Computed values

PBE predicts that HfNbC$_{2}$ (P$\bar{6}$m2, #187) has a minimum optical phonon frequency ω$_{min}$ at the Γ point (imaginary modes negative) of 86.37 cm^-1.